Simulation summary

Formula	Space group	Case	Functional	Remark	Result
MnPt6Zn	P4/mmm	-	SevenNet-0 (machine-learned potential)	without LO-TO splitting	highest Γ-point phonon frequency 169 cm-1
Rb2ZnGeSe4	P42/mcm	-	HSE03	doubtful: it includes the strain energy of another functional's geometry	total energy with respect to the I-42m-ordered phase 153.1 meV per atom
InWN3	Pmc21	+3% biaxial strain in the (001) plane, other dimensions held	AK13	-	median optical excitation energy 4.068 eV
carbon diselenide (CSe2)	P42/mnm	started as P42/mnm	HISS+SOC	-	theoretical electronic band gap 3.09 eV
Ga6AlP6Sb	R3m	-	GAM	doubtful: the gap is so narrow that the bands may be inverted	average electron effective mass 0.19 mₑ
Ni3Ga	I4/mmm	+1.5% uniaxial strain along [110]	DFT (PBEsol)	-	mean atomic volume 11.0 Å³ per atom
Ca2LaInS4	P2/m	+2.4% biaxial strain in the (001) plane, other dimensions held	hybrid DFT (HSE06)	-	theoretical min. direct gap 1.366 eV
TaCu4Al3	P4/mmm	-	hybrid DFT (HSE06)	-	formation enthalpy -0.15 eV per atom
InAl3SbAs3	P3m1	-	DFT (LDA)	doubtful: the gap is so narrow that the bands may be inverted	average electron effective mass 0.05 mₑ
carbon bisulfide (CS2)	Pa-3	-	DFT (LDA)	-	average electron effective mass 1.60 mₑ
LT-TiPtGe	-	+1.5% uniaxial strain along [110], other dimensions held	hybrid DFT (HSE06)	-	theoretical electronic band gap 1.56 eV
Ta4AlSn	I422	on the lattice of Ta4AlGe	r2SCAN+SOC	-	theoretical electronic band gap 0.00 eV